- TlMn3Se5 (C2/m): r²SCAN density of states at the Fermi level with spin-orbit coupling 0.40 per eV per atom
- AgAl2Ga2Mg2 (C2/m): r²SCAN optical reflectivity R at 450 nm 74 %, optical reflectivity R at 550 nm 71 %, optical reflectivity R at 633 nm 70 %, optical reflectivity R at 650 nm 70 %
- Ir4SrZn8 (I4/mmm): r²SCAN average volume per atom 15.9 Å³/atom
- Ba3V2O7 (I4/mmm): r²SCAN+U stiffness matrix element C11 215 GPa, stiffness matrix element C12 77.1 GPa, stiffness matrix element C13 67.8 GPa, stiffness matrix element C33 193 GPa, stiffness matrix element C44 41.5 GPa, stiffness matrix element C66 100 GPa
- Al4Au3InLa2 (P-4m2): r²SCAN Re ε_r at 633 nm wavelength 0.91, imaginary permittivity ε″ at 633 nm 16
- YZnZr2 (Immm): r²SCAN ε″ (interband, 0.5 eV) 62, ε″ (interband, 0.75 eV) 34, ε″ (interband, 1 eV) 28, ε″ (interband, 1.25 eV) 30, ε″ (interband, 1.5 eV) 30, ε″ (interband, 2 eV) 21
- Al2Mo5Ti (P-4m2): r²SCAN stiffness matrix element C11 418 GPa, stiffness matrix element C12 114 GPa, stiffness matrix element C13 119 GPa, stiffness matrix element C33 394 GPa, stiffness matrix element C44 95.9 GPa, stiffness matrix element C66 96.7 GPa
- Hf2GeN (P63/mmc): r²SCAN hafnium 5d occupation number per atom 2.8, centroid of the occupied Hf 5d PDOS (E_F = 0) -3.58 eV, germanium 4s occupation number per atom 1.4, centroid of the occupied Ge 4s PDOS (E_F = 0) -9.17 eV, germanium 4p occupation number per atom 2.8, centroid of the occupied Ge 4p PDOS (E_F = 0) -3.44 eV
- Pt2NiAl (Fm-3m): r²SCAN average volume per atom 13.6 Å³/atom
- C10H14Cl2MnN2O2 (P-1): r²SCAN+rVV10 electron effective mass along an axis tilted 8 degrees from [111] 3.8 m0, electron effective mass along an axis tilted 19 degrees from [01−1] 17 m0, electron effective mass m_e* at 20° from a 39 m0
- Au2Bi2Ca (P2_1/m): r²SCAN+rVV10 Re ε_r at 633 nm wavelength -0.42, imaginary permittivity ε″ at 633 nm 22
- MgNiRuGa (Pmmm): r²SCAN (remark: metallic, and in good metals electrons carry most of the heat) Wiedemann–Franz electronic thermal conductivity at 300 K 78 W/(m·K), bulk modulus divided by modulus of rigidity 1.81, longitudinal acoustic velocity 5.90 km s⁻¹, transverse sound velocity 3.33 km s⁻¹, average acoustic velocity 3.70 km s⁻¹, T_D 465 K, minimum lattice thermal conductivity 1.2 W/(m·K)
- Li3In(BO3)2 (P21/c): r²SCAN energy separation between the two highest valence bands 0.00 eV
- CuFe2Pt (Pmmn): r²SCAN average volume per atom 12.8 Å³/atom
- Fe2I8NaRb (P-3): r²SCAN+U+rVV10 magnitude of the spin contribution to the iron magnetic moment in the presence of SOC 3.81 μ_B
- B2WZr (Amm2): r²SCAN optical absorption per unit volume of a small spherical particle in water between 400 and 700 nm 14 μm²/μm³, optical absorption per unit volume of a small spherical particle in water between 700 and 1350 nm 3.6 μm²/μm³